First-principles data

1. ReTe2 in P63/mmc: r2SCAN+rVV10 E_f 0.18 eV/atom
2. In₂ZrN₂ in R-3m: DFT (LDA) (remark: doubtful: it includes the strain energy of another functional's geometry) E_f -0.78 eV/atom
3. Ba2SrGa2AsP3 in Cm: DFT-r2SCAN E_f -1.03 eV/atom
4. MoWNb₂S₄Se₄ in Pmm2: r2SCAN+D3(BJ) E_f -0.99 eV/atom
5. SrSiAs₂ in I-42d: DFT-PBEsol E_f -0.62 eV/atom
6. TiRh₂ in Cmmm: rVV10 (remark: doubtful: it includes the strain energy of another functional's geometry) E_f -0.65 eV/atom
7. Cd₂Zn₃O₅ in R-3m: DFT-PBEsol E_f -1.23 eV/atom
8. Pb₂BeSSe₂ in Imm2: DFT (LDA) E_f -0.39 eV/atom
9. Sc₂InAlC in P4/mmm: PET-OMAD-S (machine-learned potential) E_f -0.53 eV/atom
10. MgLaNi₂Ga₂ in P-3m1: GAM E_f -0.37 eV/atom
11. Ca₂Cl₃F in Pmn2₁: DFT-PBEsol E_f -2.79 eV/atom
12. La₂ZnGa₃Al₄ in P-4m2: vdW-DF-C09 E_f -0.46 eV/atom